Simulation summary

compound & system & theory & remark & E − Ewz [meV per formula unit] \\
\hline
cubic rocksalt (B1) GaN with zinc and tungsten substituting 12.5% and 4.17% of the cations, respectively & zero stress, one Ga40Zn6W2N48 special quasirandom structure (SQS) & LDA & the same calculation in r2SCAN+rVV10 missed its lab check & 723.1 \\
B3-type GaN with cation-site occupancies of 2.08% Li and 4.17% Hf & zero stress, one Ga45Hf2LiN48 special quasirandom structure (SQS) & r2SCAN & not checked against measurements & 24.8 \\